First-principles data

When a free-standing (110) film of 2 cation layers cut from tetragonal (P42/nmc) ZrO2 (indexed on a 3.6 × 3.6 × 5.2 Å cell, with 2 H2O taken up on each face per 26 Å² cell) is calculated with r²SCAN+rVV10 (remark: not checked against measurements), the ΔE vs. bulk m-phase (P21/c) and free H₂O at 0 K is -123.4 meV per cation and the ΔE_bulk of the parent phase relative to the m-phase (P21/c) is 60.9 meV per cation. When a freestanding (100)-oriented tetragonal HfO₂ (P42/nmc) thin film with a thickness of 8 cation layers (Miller indices referred to a 3.6 × 3.6 × 5.2 Å cell, 3 H₂O adsorbed per 37 Å² surface cell on each side) is calculated with r²SCAN+rVV10 (remark: not checked against measurements; it may have no barrier to the lower form; only metastable), the ΔE vs. bulk m-phase (P21/c) and free H₂O at 0 K is 79.7 meV per cation and the E_rel with respect to the lowest minimum located for this film is 41 meV per cation. When a freestanding (100)-oriented antipolar Pbca Hf₀.₅Zr₀.₅O₂ thin film with a thickness of 6 cation layers (indexed with a = 10.0 Å, b = 5.2 Å, c = 5.1 Å, alternating Hf/Zr layers, coverage of 4 H₂O per 27 Å² surface cell on each side) is calculated with r²SCAN on r²SCAN+rVV10 geometries (remark: not checked against measurements), the ΔE vs. bulk m-phase (P21/c) and free H₂O at 0 K is -207.7 meV per cation and the ΔE_bulk of the parent phase relative to the m-phase (P21/c) is 40.9 meV per cation.